{"formula": "lead tin sulfide (PbSnS₂)", "sg": "P3̄m1", "case": "(101̄0)-oriented surface, 11.9 Å thick film", "xc": "GGA-PBEsol", "remark": "doubtful: the cells may differ in a second way, such as a distortion that only some of them made, so their differences needn't come from the stated change", "surface energy per unit area [J/m2]": 0.36}
{"formula": "intermetallic Nb₂W", "sg": "I4/mmm", "case": "(001)-oriented surface, 9.7 Å thick film", "xc": "r2SCAN+SOC", "surface energy per unit area [J/m2]": 2.66}
{"formula": "Ta2Mo2S5Se3", "sg": "P3m1", "xc": "PBEsol+DMFT", "largest local d moment surviving at long times in the paramagnet [Bohr magnetons]": 0.000, "largest instantaneous d-shell magnetic moment [Bohr magnetons]": 1.750}
{"formula": "intermetallic Sc₄Pd₂CuIn", "sg": "R3̄m", "case": "(101̄0)-oriented surface, 4.1 Å thick film", "xc": "r2SCAN meta-GGA", "WF [eV]": 3.30}
{"formula": "Zr2Pd9Zn", "sg": "P4/mmm", "xc": "DFT-LDA", "electronic density of states near the Fermi level (within about 0.4 eV) [states/eV per atom]": 0.503}
{"formula": "lanthanum indium germanide (La₂InGe₂)", "sg": "P4/mbm", "case": "Pb substituting for In (Pb_{In}), 1/6 substitution", "xc": "r2SCAN meta-GGA", "ΔE_sub [eV]": 0.04}
{"formula": "TiMo₃Se₃Te₅", "sg": "P1", "xc": "HSEsol", "remark": "doubtful: the average over energy may be far from the value at the Fermi level itself, and can even change the other way", "electronic density of states near the Fermi level (within about 0.4 eV) [states/eV per atom]": 0.299}
{"formula": "potassium barium mercury antimonide (KBaHgSb)", "sg": "F4̄3m", "case": "(110)-oriented surface, 8.7 Å thick film", "xc": "GGA-PBEsol", "valence band maximum below the vacuum level [eV]": 3.12}
{"formula": "Pb₂CdSeTe₂", "sg": "Imm2", "case": "(010)-oriented surface, 12.4 Å thick film", "xc": "MS-PBEl", "remark": "doubtful: it includes the strain energy of another functional's geometry", "surface energy per unit area [J/m2]": 0.08}
{"formula": "terbium dodecaboride (TbB₁₂)", "sg": "Fm3̄m", "case": "(001)-oriented surface, 7.4 Å thick film", "xc": "GGA-PBEsol", "electronic density of states near the Fermi level (within about 0.2 eV) [states/eV per atom]": 0.615, "largest on-site spin moment [Bohr magnetons]": 5.867}
{"formula": "SrCuTeO6", "sg": "P312", "case": "neutral Sr interstitial, 27-atom cell", "xc": "r2SCAN meta-GGA", "displacement d_max of the most displaced host atom [angstrom]": 0.376}
{"formula": "intermetallic TiZn₃", "sg": "P6₃/mmc", "xc": "r2SCAN meta-GGA", "a [angstrom]": 5.569, "cell parameter along the c axis [angstrom]": 4.293, "ρ_calc [g/cc]": 7.028, "mean nearest-neighbor separation [angstrom]": 2.675, "minimum interatomic distance [angstrom]": 2.668}
{"formula": "lanthanum tin phosphide (La₈Sn₅P)", "sg": "I4̄", "case": "neutral vacant La site (Va_{La}) (9-fold site), supercell of 28 atoms", "xc": "r2SCAN+SOC", "electronic density of states near the Fermi level (within about 0.4 eV) [states/eV per atom]": 0.535}
{"formula": "ordered BeGeP₀.₅Sb₀.₅As", "sg": "C2", "xc": "r2SCAN meta-GGA", "calculated band gap [eV]": 0.58}
{"formula": "scandium zirconium nitride (Sc₅ZrN₆)", "sg": "C2/m", "xc": "HSE06 hybrid DFT", "electronic density of states near the Fermi level (within about 0.4 eV) [states/eV per atom]": 0.107}
{"formula": "intermetallic CePd₂Al₃", "sg": "P6/mmm", "case": "Si substituting for Al (Si_{Al}), 16.7% Si doping", "xc": "DFT-LDA", "electronic density of states near the Fermi level (within about 0.4 eV) [states/eV per atom]": 1.664, "spin polarisation in the vicinity of the Fermi level [%]": 29.56, "cell spin magnetic moment [Bohr magnetons]": 0.731, "largest on-site spin moment [Bohr magnetons]": 0.336}
{"formula": "GaBP₂", "sg": "Pmc2₁", "case": "neutral vacant B site (Va_{B}), 32-atom supercell, referenced to the pure elements", "xc": "PET-OMat-S+D3(BJ) (machine-learned potential)", "defect formation energy [eV]": 2.68}
{"formula": "Ti4SiC2S", "sg": "P-6m2", "case": "(11-20) surface, 6.2 Å film", "xc": "HSE06 hybrid DFT", "WF [eV]": 3.23}
{"formula": "GeSb₂Se₂Te₂", "sg": "Cm", "case": "I substituting for Te (I_{Te}) (next to 3 Ge and 3 Sb), 1/12 substitution", "xc": "r2SCAN+rVV10", "ΔE_sub [eV]": 0.25}
{"formula": "scandium nickel silicide (Sc₂Ni₆Si)", "case": "(0001) surface slab, film thickness ~11 Å, plane indexed on the ordered lattice, Fe replacing the outermost Ni atoms", "xc": "HISS", "calculated band gap [eV]": 0.00}
{"formula": "ordered Mg₀.₂₅Cd₀.₅Zn₀.₂₅Se", "sg": "P3m1", "xc": "GGA-PBEsol", "remark": "without LO-TO splitting", "highest-frequency Γ mode without LO–TO splitting [cm⁻¹]": 295}
{"formula": "PtNi2Te3Se2S", "sg": "P1", "xc": "MACE-MPA-0 (machine-learned potential)", "remark": "doubtful: it includes the strain energy of another functional's geometry", "E_f [eV/atom]": -0.27}
{"formula": "intermetallic PtAg₅", "sg": "P6̄m2", "case": "Au substituting for Ag (Au_{Ag}) (site 2 of 3), 1/20 substitution", "xc": "optB88-vdW", "remark": "doubtful", "electronic density of states near the Fermi level (within about 0.4 eV) [states/eV per atom]": 0.350}
{"formula": "InAl2P2Sb", "sg": "P3m1", "xc": "DFT-LDA", "electronic density of states near the Fermi level (within about 0.2 eV) [states/eV per atom]": 0.133}
{"formula": "Cr₂Si₂O₇", "sg": "C2/m", "case": "Sn substituting for Cr (Sn_{Cr}), 1/6 substitution", "xc": "GW (G₀W₀@r2SCAN)", "remark": "not the ground state", "calculated electronic gap between occupied and empty levels [eV]": 1.751}
{"formula": "hafnium zirconium nitride (HfZr₆N₇)", "sg": "C2/m", "case": "neutral vacant Zr site (Va_{Zr}) (site 1 of 3), supercell of 28 atoms", "xc": "r2SCAN meta-GGA", "average displacement of first-nearest-neighbor atoms away from the defect site [angstrom]": 0.102, "displacement d_max of the most displaced host atom [angstrom]": 0.140}
{"formula": "Na6Np2O7N", "sg": "Cm", "case": "middle pair", "xc": "r2SCAN meta-GGA", "calculated electronic gap between occupied and empty levels [eV]": 0.143}
{"formula": "lambda-manganese(IV) oxide", "case": "neutral vacant Mn site (Va_{Mn}), O-rich environment, 24 atoms per supercell", "xc": "GGA-PBEsol", "remark": "not the ground state", "defect formation energy [eV]": 1.74}
{"formula": "intermetallic RhPdGa", "sg": "I4mm", "xc": "PET-OMAD-S (machine-learned potential)", "compression modulus [GPa]": 189}
{"formula": "calcium cobalt arsenide (CaCo₄As₂)", "sg": "P4₂/mnm", "xc": "GGA-PBEsol", "E_f [eV/atom]": -0.43}
{"formula": "Bi₂Sb₄SeTe₈", "case": "neutral antisite Se on the Sb sublattice (Se_{Sb}) (site 3 of 4) in a sheet, supercell of 30 atoms", "xc": "r2SCAN meta-GGA", "remark": "doubtful", "cell spin magnetic moment [Bohr magnetons]": 0.333, "largest on-site spin moment [Bohr magnetons]": 0.069}
{"formula": "calcium rhodium silicide (CaRhSi)", "sg": "P4/nmm", "case": "(100)-oriented surface, 8.2 Å thick film", "xc": "GGA-PBEsol", "mean nearest-neighbor separation [angstrom]": 2.522, "slab thickness between the outermost nuclei [angstrom]": 6.754, "minimum interatomic distance [angstrom]": 2.319}